Simulation summary

Within WC, B2 TiRu (space group Pm-3m) is found to have a density of states within about 0.4 eV of the Fermi energy of 0.295 states/eV per atom. A sheet of Hf3S4Se2 (space group C2/m) (1 layer) was studied in PBE+D3(BJ) (remark: doubtful), where its CBM effective mass equals 0.39 m0. monoclinic ordered Al1.5Ga0.5P0.5Sb0.5Bi (space group Cm) was studied in LAK (remark: doubtful: it includes the strain energy of another functional's geometry), where its mixing energy relative to Ga4PBi2Sb and Al4PBi2Sb in the I-42m structure equals 1.898 meV per atom. the rhombohedral ordered In0.5Al0.5P0.5As0.5 (11-20) surface (space group R3m) (10.1 Å thick film) was studied in DFT-LDA, where its specific surface energy equals 0.74 J/m².